Computed values

1. monoclinic Y2Ni2O5 (space group P2_1/c): r2SCAN+U highest magnetic moment on any atom 1.67 μB, magnetization 0.00 T, E(lowest non-FM order) − E(FM) -66 meV per magnetic atom
2. trigonal Mg2PdF6 (space group P-31m): r²SCAN highest magnetic moment on any atom 1.47 μB, magnetization 0.00 T, E(lowest non-FM order) − E(FM) -6 meV per magnetic atom
3. LaTaTcO6 (space group P1): r²SCAN highest magnetic moment on any atom 1.55 μB, magnetization 0.00 T, E(lowest non-FM order) − E(FM) -97 meV per magnetic atom
4. orthorhombic RhNb2O7 (space group C222_1): r2SCAN+rVV10 (remark: the magnetic order is undecided) highest magnetic moment on any atom 0.47 μB, magnetization 0.10 T, unsigned degree of spin polarisation at E_F 88 %, E(lowest non-FM order) − E(FM) 0.0 meV per magnetic atom
5. monoclinic La2CuSiN4 (space group C2/m): r²SCAN highest magnetic moment on any atom 0.23 μB, magnetization 0.00 T, unsigned degree of spin polarisation at E_F 0.00 %, E(lowest non-FM order) − E(FM) -5 meV per magnetic atom
6. monoclinic VO2 (space group P2_1/c): r2SCAN+U highest magnetic moment on any atom 0.80 μB, magnetization 0.35 T, E(lowest non-FM order) − E(FM) 31 meV per magnetic atom
7. V(PO4)F (space group C2/c): HSE highest magnetic moment on any atom 0.79 μB, magnetization 0.14 T, E(lowest non-FM order) − E(FM) 0.0 meV per magnetic atom
8. cubic TiV3N4 (space group Pm-3m): r²SCAN highest magnetic moment on any atom 1.34 μB, magnetization 0.00 T, unsigned degree of spin polarisation at E_F 0.00 %, E(lowest non-FM order) − E(FM) -181.6 meV per magnetic atom
9. tetragonal Pb2NiSi2O7Br (space group P4bm): HSE highest magnetic moment on any atom 0.81 μB, magnetization 0.00 T, E(lowest non-FM order) − E(FM) -52 meV per magnetic atom
10. monoclinic BaCoInO4 (space group P2_1): r2SCAN+U highest magnetic moment on any atom 2.82 μB, magnetization 0.00 T
11. tetragonal FeAg (space group P4/mmm): r²SCAN highest magnetic moment on any atom 3.17 μB, magnetization 1.19 T, unsigned degree of spin polarisation at E_F 52 %, E(lowest non-FM order) − E(FM) 47 meV per magnetic atom
12. HfNb2Fe6Sn3 (space group Immm): r²SCAN highest magnetic moment on any atom 2.14 μB, magnetization 0.00 T, unsigned degree of spin polarisation at E_F 0.00 %, E(lowest non-FM order) − E(FM) -150 meV per magnetic atom